Simulation summary

With DFT (r2SCAN), we obtain for Co4Ni4Si3Ge (#6) (on the lattice of Pt4Co4Si3Ge) a mean distance to the nearest neighbour of 2.413 Å and a mean distance from the Ni site to its 13 nearest neighbours of 2.691 Å.
Calculations on Cd4Sn3Se2Te5 (R3m) (on the lattice of Pb4Sn3Se2Te5) with DFT-PBEsol yield a mean distance to the nearest neighbour of 3.101 Å and a mean distance from the Cd site to its 6 nearest neighbours of 3.094 Å.
Calculations on Cr3Si-type PtTi3 (+2.25% shear strain between [110] and [001]) with DFT (r2SCAN) yield a mean distance to the nearest neighbour of 2.581 Å, a shortest distance from Ti to its first shell of neighbours of 2.513 Å and a longest distance from Ti to its first shell of neighbours of 3.103 Å.
Calculations on HfZr3Se2Te6 (#10) (+2.4% biaxial strain in the (010) plane, other dimensions held) with r²SCAN+rVV10 yield a mean distance to the nearest neighbour of 2.814 Å, a shortest distance from Te to its first shell of neighbours of 2.893 Å and a longest distance from Te to its first shell of neighbours of 2.936 Å.
With DFT (r2SCAN), we obtain for Ti2CN (#12) (+3% uniaxial strain along [100], other dimensions held) a mean distance to the nearest neighbour of 2.150 Å, a shortest distance from C to its first shell of neighbours of 2.148 Å and a longest distance from C to its first shell of neighbours of 2.176 Å.
With DFT (r2SCAN), we obtain for Al5Ga3N7P (#156) (+1.5% shear strain between [1-100] and [0001]) a mean distance to the nearest neighbour of 1.935 Å, a shortest distance from Ga to its first shell of neighbours of 1.950 Å and a longest distance from Ga to its first shell of neighbours of 2.197 Å.
With DFT (r2SCAN), we obtain for SbAsTe3 (#11) (on the lattice of BiAsTe3) a mean distance to the nearest neighbour of 2.840 Å and a mean distance from the Sb site to its 6 nearest neighbours of 3.125 Å.
With DFT (r2SCAN), we obtain for AlIrNbLi (#111) (+1.6% biaxial strain in the (100) plane, other dimensions held) a mean distance to the nearest neighbour of 2.640 Å, a shortest distance from Al to its first shell of neighbours of 2.628 Å and a longest distance from Al to its first shell of neighbours of 3.168 Å.
With r²SCAN+D3(BJ), we obtain for C7H5Br2NO2 (#2) (-3% uniaxial strain along [001], other dimensions held) a mean distance to the nearest neighbour of 1.237 Å, a shortest distance from H to its first shell of neighbours of 0.978 Å and a longest distance from H to its first shell of neighbours of 1.087 Å.
With DFT (r2SCAN), we obtain for TaSi2 (#62) (on the lattice of MoSi2) a mean distance to the nearest neighbour of 2.453 Å and a mean distance from the Ta site to its 9 nearest neighbours of 2.606 Å.
Calculations on Ruddlesden-Popper Ba2SnO4 (I4/mmm) (+3% shear strain between [110] and [001]) with hybrid DFT (HSE06) yield a mean distance to the nearest neighbour of 2.230 Å, a shortest distance from Sn to its first shell of neighbours of 2.060 Å and a longest distance from Sn to its first shell of neighbours of 2.078 Å.
With DFT (r2SCAN), we obtain for ordered Zr0.5Ti2.5N4 (#65) (on the lattice of ZrTi5O8) a mean distance to the nearest neighbour of 2.049 Å and a mean distance from the N site to its first shell of neighbours of 2.083 Å.